We ran SevenNet-l3i5 (machine-learned potential) on ZrGeO₄ in P4̄2₁m, #113 and found that its formation energy is -2.37 eV per atom.
When Mg₃Au in P6₃/mmc, #194 is calculated with LAK (remark: doubtful), the density of states within about 0.2 eV of the Fermi energy is 0.281 states/eV per atom.
We ran PBE on stannite-type Cu₂CoGeS₄ (remark: not the ground state) and found that its density of states within about 0.2 eV of the Fermi energy is 0.432 states/eV per atom, its spin polarisation of the electronic states near the Fermi level is -46.94 % and its largest atomic spin magnetic moment is 1.822 μ_B.
When ordered TiPtGe₀.₆Si₀.₄ in R3m, #160 is calculated with SevenNet-0 (machine-learned potential), the formation energy is -0.93 eV per atom.
When Ta₃Re₇ in P3m1, #156 (on the lattice of Mo3Re7) is calculated with PBEsol (remark: doubtful: the average over energy may be far from the value at the Fermi level itself, and can even change the other way), the density of states within about 0.2 eV of the Fermi energy is 0.965 states/eV per atom.
We ran LDA on Cs₂LiSbI₆ in Fm3̄m, #225 (+1.5% biaxial strain in the (001) plane) and found that its effective mass of electrons is 0.33 mₑ.
When Co₃Zn₂O₈ in P6₃mc, #186 (+1% biaxial strain in the (0001) plane) is calculated with r2SCAN, the net magnetization is 0.23 μB per atom.
When LaNi₂Ge₂ in I4/mmm, #139 (on the lattice of LaNi2P2) is calculated with PBE, the density of states within about 0.2 eV of the Fermi energy is 0.795 states/eV per atom, the direction-averaged Drude plasma frequency is 4.682 eV, the ħω_p,ab is 4.162 eV, the bare c-axis plasma frequency ωp,c is 5.579 eV, the direction-averaged resistivity scaling figure of merit (ρ0λ) is 10.62 10⁻¹⁶ Ω m² and the ρλ figure of merit for basal-plane transport is 11.88 10⁻¹⁶ Ω m².